Compound; Symmetry; Method; Remark; Result
VFeAs₂; Pmc2₁; r2SCAN meta-GGA; -; "ratio of the two largest principal plasma energies (smaller/larger) 0.88; α_sol (flat surface) 48 %; light transmittance τ_v of a layer of thickness 10 nm under daylight illumination 23 %; LSPR quality factor −ε′/ε″ (λ = 633 nm) 0.00; reflectance at 633 nm 50 %; reflectance difference between polarizations at 633 nm 1 points"
Ca7Sb3N2; I4/mmm; r2SCAN meta-GGA; -; "ratio of the two largest principal plasma energies (smaller/larger) 1; α_sol (flat surface) 74 %; light transmittance τ_v of a layer of thickness 10 nm under daylight illumination 82 %; LSPR quality factor −ε′/ε″ (λ = 633 nm) 0.00; reflectance at 633 nm 18 %; reflectance difference between polarizations at 633 nm 1 points"
CoTi₆N₄; Cmcm; r²SCAN+rVV10; -; "ratio of the two largest principal plasma energies (smaller/larger) 0.84; α_sol (flat surface) 42 %; light transmittance τ_v of a layer of thickness 10 nm under daylight illumination 27 %; LSPR quality factor −ε′/ε″ (λ = 633 nm) 0.06; reflectance at 633 nm 52 %; reflectance difference between polarizations at 633 nm 8 points"
HfTa₃Si₂; Fmm2; r2SCAN meta-GGA; -; "ratio of the two largest principal plasma energies (smaller/larger) 0.66; α_sol (flat surface) 45 %; light transmittance τ_v of a layer of thickness 10 nm under daylight illumination 21 %; LSPR quality factor −ε′/ε″ (λ = 633 nm) 0.00; reflectance at 633 nm 52 %; reflectance difference between polarizations at 633 nm 8 points"
PbTaS₂; P6₃/mmc; r2SCAN meta-GGA; -; "ratio of the two largest principal plasma energies (smaller/larger) 1; α_sol (flat surface) 51 %; light transmittance τ_v of a layer of thickness 200 nm under daylight illumination 0.00 %; LSPR quality factor −ε′/ε″ (λ = 555 nm) 0.00; reflectance at 555 nm 37 %; reflectance difference between polarizations at 555 nm 19 points"
Zr₃N₂; R-3c; r2SCAN meta-GGA; -; "ratio of the two largest principal plasma energies (smaller/larger) 0.72; α_sol (flat surface) 49 %; light transmittance τ_v of a layer of thickness 10 nm under daylight illumination 38 %; LSPR quality factor −ε′/ε″ (λ = 633 nm) 0.00; reflectance at 633 nm 45 %; reflectance difference between polarizations at 633 nm 3 points"
Zr₄SiC₃; P6₃/mmc; r2SCAN meta-GGA; -; "ratio of the two largest principal plasma energies (smaller/larger) 1; α_sol (flat surface) 48 %; light transmittance τ_v of a layer of thickness 10 nm under daylight illumination 27 %; LSPR quality factor −ε′/ε″ (λ = 633 nm) 0.00; reflectance at 633 nm 52 %; reflectance difference between polarizations at 633 nm 6 points"
Sr₂Au₃Bi; Fmmm; r2SCAN meta-GGA; -; "ratio of the two largest principal plasma energies (smaller/larger) 0.97; α_sol (flat surface) 49 %; light transmittance τ_v of a layer of thickness 10 nm under daylight illumination 38 %; LSPR quality factor −ε′/ε″ (λ = 633 nm) 0.23; reflectance at 633 nm 52 %; reflectance difference between polarizations at 633 nm 24 points"
MoNi8; I4/mmm; r2SCAN meta-GGA; -; "ratio of the two largest principal plasma energies (smaller/larger) 0.89; α_sol (flat surface) 29 %; light transmittance τ_v of a layer of thickness 10 nm under daylight illumination 12 %; LSPR quality factor −ε′/ε″ (λ = 633 nm) 0.47; reflectance at 633 nm 72 %; reflectance difference between polarizations at 633 nm 2 points"
B20 CoSi; P213; r2SCAN meta-GGA; only rough, in a semimetal; ratio of the two largest principal plasma energies (smaller/larger) 1
LaMg₂Ni₉; R-3m; r2SCAN meta-GGA; -; "ratio of the two largest principal plasma energies (smaller/larger) 1; α_sol (flat surface) 35 %; light transmittance τ_v of a layer of thickness 200 nm under daylight illumination 0.00 %; LSPR quality factor −ε′/ε″ (λ = 555 nm) 0.43; reflectance at 555 nm 63 %; reflectance difference between polarizations at 555 nm 0 points"
Sc₅Sb₄S; I4/mmm; r²SCAN+rVV10; -; "ratio of the two largest principal plasma energies (smaller/larger) 1; α_sol (flat surface) 57 %; light transmittance τ_v of a layer of thickness 200 nm under daylight illumination 0.00 %; LSPR quality factor −ε′/ε″ (λ = 555 nm) 0.00; reflectance at 555 nm 43 %; reflectance difference between polarizations at 555 nm 0 points"
TaNb₃In₂C₂; P3m1; r2SCAN meta-GGA; -; "ratio of the two largest principal plasma energies (smaller/larger) 1; α_sol (flat surface) 48 %; light transmittance τ_v of a layer of thickness 200 nm under daylight illumination 0.00 %; LSPR quality factor −ε′/ε″ (λ = 555 nm) 0.00; reflectance at 555 nm 47 %; reflectance difference between polarizations at 555 nm 6 points"
Ca3Ni4Sn4; I-43m; r2SCAN meta-GGA; -; "ratio of the two largest principal plasma energies (smaller/larger) 1; α_sol (flat surface) 46 %; light transmittance τ_v of a layer of thickness 10 nm under daylight illumination 30 %; LSPR quality factor −ε′/ε″ (λ = 633 nm) 0.07; reflectance at 633 nm 50 %; reflectance difference between polarizations at 633 nm 0 points"
AgSn₂As₃; Cc; r²SCAN+rVV10; only rough, in a semimetal; ratio of the two largest principal plasma energies (smaller/larger) 0.62
Zr₂CN; R-3m; r2SCAN meta-GGA; -; "ratio of the two largest principal plasma energies (smaller/larger) 1; α_sol (flat surface) 41 %; light transmittance τ_v of a layer of thickness 10 nm under daylight illumination 72 %; LSPR quality factor −ε′/ε″ (λ = 633 nm) 0.49; reflectance at 633 nm 40 %; reflectance difference between polarizations at 633 nm 5 points"